Computed values

compound, system, method, Bader charge of Hf (ground state) [e], "Bader charge of Hf (with the core hole, counting its charge) [e]", range of the initial-state Hf 4f7/2 shifts over the like atoms (highest less lowest) [eV]
hydroxyl-covered monoclinic HfO2(-111) with OH densities of 2.3 nm⁻² (terminal) and 2.3 nm⁻² (bridging), "surface Hf atom (bonded to 6 O, and to Cl of the adsorbate; 1.8 Å below the adsorbate-free surface's top heavy atom; one of 2 alike) beside intact adsorbed InCl3, 0.76 nm⁻² coverage", r2SCAN on r2SCAN+rVV10 geometries, 2.64, 2.77, 0.10